Ga_Au in Au1 Pt6 W1 [P4/mmm] (1/4 substitution) was studied in r²SCAN, where its lattice constant a equals 3.963 Å, its c lattice constant equals 7.874 Å, its mean dopant–neighbour distance over the 12 closest atoms equals 2.796 Å and its volume change per atom equals -0.526 %. Within rVV10, Rh substituting for Mo in 3R-MoS2 [R3m] (7.69% Rh) is found to have a total spin magnetic moment of the cell of 3 μB and a maximum local spin moment of 0.607 μB. A (001) slab of Eu1 F7 Sn1 [P2_1] (8.1 Å thick layer) was studied in PBEsol, where its average nearest-neighbor distance equals 1.973 Å, its z_max − z_min of the slab's atomic positions equals 8.448 Å and its minimum atomic pair distance r_min equals 1.893 Å. Within HSE12+SOC, Hg_Al (4-fold site) in Al4 Ni1 Sc1 [P2_1/m] (1/16 substitution) is found to have an electronic density of states near the Fermi level (within about 0.4 eV) of 0.241 states/eV per atom. Within PET-OMAD-S (machine-learned potential), Bi_Mg in rock-salt magnesium selenide [Fm-3m] (1/16 substitution) is found to have a substitution energy E_sub of 2.68 eV. A neutral Zn vacancy (next to 1 S and 3 Se) in CdZn3S3Se [P3m1] (32-atom cell, from the pure elements) was studied in LAK (remark: doubtful: it includes the strain energy of another functional's geometry), where its defect formation enthalpy ΔHf equals 4.03 eV. Within r2SCAN+D3(BJ), a nanosheet of ordered ReS0.5Se1.5 [P-1] (layer count 1) is found to have an ionization potential (IP) of 5.54 eV. A (0001) slab of Nb1 Ni3 [P6_3/mmc] (4.3 Å thick layer) was studied in TASK, where its computed bandgap equals 0.00 eV. Ge_Al (next to 2 Ag and 10 Al) in Ag5 Al6 [C2/m] (1/18 substitution) was studied in SG4, where its electronic density of states near the Fermi level (within about 0.4 eV) equals 0.296 states/eV per atom. The (11-20) surface of Ca2NCl [P63/mmc] (7.2 Å film) was studied in HISS, where its computed bandgap equals 2.44 eV. Within LDA, In substituting for Ga in Ga2Al [P4/mmm] (1 in 36) (remark: doubtful: it includes the strain energy of another functional's geometry) is found to have a substitution energy E_sub of 0.21 eV. Within HSEsol, ordered Mg0.4Zn0.4Cd0.2O [Imm2] (remark: doubtful: it includes the strain energy of another functional's geometry) is found to have a formation energy referenced to the Imm2 phases of Mg2Zn3O5 and Mg2Cd3O5 of 5.755 meV per atom.